Computed values

Q: What does MS2 give for LuFe₂B₂C (space group I4/mmm, No. 139)?
A: The net magnetization is 0.5 μB/atom.

Task: estimate the RPBE result for M-yttrium tantalate (remark: doubtful: it includes the strain energy of another functional's geometry).
Answer: energy relative to the P2/c phase 5.33 meV atom⁻¹

Q: What does rev-vdW-DF2 give for Ti₂Sn₂S₅Se₃ (space group Pm, No. 6) (uniaxial [100] strain of -0.8%)?
A: The near-Fermi-level density of states (DOS, window half-width ≈ 0.4 eV) is 0.300 states/eV per atom, the elastic strain energy is 0.460 meV atom⁻¹ and the stress along the uniaxial loading direction (positive for tension) is -0.766 GPa.

Task: estimate the PBE result for Li6ZnO4 (space group P42/nmc) (+1% biaxial strain in the (001) plane).
Answer: cell volume per atom 9 Å³ per atom